Simulation summary

crystal  space group  case  functional  remark  result
Cr2SeTe  Amm2  -  RPBE  doubtful: it includes the strain energy of another functional's geometry  formation enthalpy -0.15 eV/atom
SrLaFe2O6  P4/mmm  -1% uniaxial strain along [001]  DFT (PBEsol)  -  mean transverse strain ε_trans 0.296 %